Experimentally, bulk MgBr2 (P-3m1) has a band gap of 8.2 eV. HSE06 predicts that a 2D slab of CdI2-type magnesium dibromide (1 monolayer) has a calculated bandgap energy of 6.06 eV.
PBEsol predicts that Al₆AsP₄Sb (Cm) has an excess enthalpy over a mechanical mixture of Imm2 Al₃P₂As and Imm2 Al₃P₂Sb of 5.296 meV atom⁻¹.
When BiOI (P4/nmm) is measured, a = 4.018, c = 9.168 Å (tetragonal) and the density is 7.922 g/cm³. r2SCAN+D3(BJ) gives tetragonal bismuth(III) oxyiodide a lattice parameter a of 3.994 Å, a c-axis length of 9.249 Å, a mass per unit volume of 7.919 g/cm3, a mean NN distance of 2.685 Å and an average interlayer spacing of 9.249 Å.
Measurements on the (110) surface of ZnSe (F-43m) find a surface energy of 0.6 J/m² ((110) face, fracture energy, fracture experiments). PET-OMAD-S (machine-learned potential) gives sphalerite zinc monoselenide(110) surface (6.0 Å thick film) a specific surface energy of 0.43 J/m².
PBE gives C14 Al₂Hf(101̄0) surface (P6₃/mmc) (4.5 Å thick film) a work function Φ of 3.86 eV.
Measurements on bulk Ga0.5In0.5P (alloy, F-43m) find a band gap of 1.9 eV (298 K, direct, random alloy (disordered Ga/In)). HSE06@PBE gives the (11-20) surface of InGaP2 (P3m1) (8.0 Å film) a calculated bandgap energy of 2.34 eV.
r²SCAN predicts that neutral Ru on the Al site (Ru_Al) in Al₂BLaRu₂ (P4/mmm) (calculated in a cell of 24 atoms) has an average outward breathing displacement of the defect's nearest neighbours of -0.014 Å and a largest displacement of a host atom of 0.096 Å.
PBEsol predicts that a neutral Si monovacancy (V_Si) (site 2 of 5) in C₆Si₅Sn (P3m1) (calculated in a cell of 48 atoms) (remark: doubtful: the cell isn't fully relaxed) has a net spin magnetic moment per cell of 0.013 μ_B and a maximum atom-resolved spin moment of 0.004 μ_B.
HSE06@PBE predicts that Bi₂S₃Sb₂SeTe₂ (Cm) has a calculated bandgap energy of 0.68 eV.
LDA gives MoSi₄W (P4/mmm) a calculated bandgap energy of 0.00 eV.
PBEsol predicts that the (101) surface of L10 NiFe (P4/mmm) (6.1 Å film) has a magnetic moment of 1.69 μ_B/atom.
PBEsol gives neutral N in an interstitial position (Nᵢ) in hcp osmium (36-atom supercell at +1.5% (0001) epitaxial strain) an electronic DOS in a window of about ±0.4 eV centered on the Fermi energy of 0.578 states/eV per atom.
r²SCAN predicts that BCTi₂(100) surface (P2₁/m) (4.4 Å thick film) has an electronic DOS in a window of about ±0.2 eV centered on the Fermi energy of 0.489 states/eV per atom.
PET-OMAD-S (machine-learned potential) gives ζ-Fe2N-type CV₂(010) surface (5.7 Å thick film) a specific surface energy of 3.49 J/m².
PBEsol predicts that a substitutional F impurity at the N site (F_N) (next to 1 Nb and 5 Zr) in N₄NbZr₃ (Cmmm) (1 out of 16) has an electronic DOS in a window of about ±0.4 eV centered on the Fermi energy of 0.366 states/eV per atom.
PBEsol predicts that a neutral Ga monovacancy (V_Ga) (site 2 of 2) in AlGa₂InSe₆ (R3) (calculated in a cell of 30 atoms) has an average outward breathing displacement of the defect's nearest neighbours of -0.082 Å and a largest displacement of a host atom of 0.152 Å.